First-principles data

Boltzmann equation in r2SCAN predicts that Cu2ZnSnTe3Se (space group Cm) (remark: without scattering by electrons) has a κ_L,max/κ_L,min at 300 K (r2SCAN, BTE) of 1.17, a minimum over directions of the lattice thermal conductivity κ_l at 300 K from r2SCAN Boltzmann transport of 6.76 W/(m K) and an avg. lattice thermal conductivity (LTC) at 300 K with the r2SCAN meta-GGA of 7.48 W/(m K).
DFT (r2SCAN) gives MgAg3 (space group I4/mmm) a ΔH_f of -0.13 eV atom⁻¹.